DFT results

| Crystal | Space group | System | Functional | Remark | Result |
|---|---|---|---|---|---|
| Ta$_5$Sb$_4$ | I4/m | - | r2SCAN+rVV10 | - | N(E) within ~0.4 eV of E$_F$ 0.357 states/eV per atom |
| WMoSi$_4$ | C2/m | - | DFT-LDA | - | N(E) within ~0.2 eV of E$_F$ 0.084 states/eV per atom; shear modulus (VRH average) 197.3 GPa; Young's modulus E in the Hill approximation 460.8 GPa |
| In$_3$Ga$_2$P$_3$As$_2$ | Imm2 | - | DFT-LDA | - | electron effective mass m* 0.03 m0 |
| Sr$_2$Ca$_2$SiGe(100) surface | Pmn2$_1$ | 9.8 Å slab | DFT-LDA | doubtful: it includes the strain energy of another functional's geometry | E$_{surf}$ 0.83 J/m² |
| In$_2$GaAs$_3$(11-20) surface | P3m1 | 4.3 Å slab | DFT (PBE) | - | average nearest-neighbor distance 2.534 Å; height difference between the highest and lowest nuclei in the film 2.838 Å; shortest interatomic distance 2.434 Å |
| Sc$_2$AlGaO$_6$ | R3 | - | WC | doubtful: it includes the strain energy of another functional's geometry | mixing enthalpy with respect to R3 Al$_3$GaO$_6$ and R3 Sc$_3$GaO$_6$ 12.36 meV per atom |
| Sn$_2$GeSe$_6$ | C2/m | two-dimensional crystal, 2L | revTPSS | - | ionization energy 5.86 eV |
| InGa$_3$S$_4$ | P3m1 | I$_{\mathrm{S}}$ (site 3 of 4), 1 out of 16 | r2SCAN+D3(BJ) | - | substitution energy E$_{sub}$ 1.70 eV |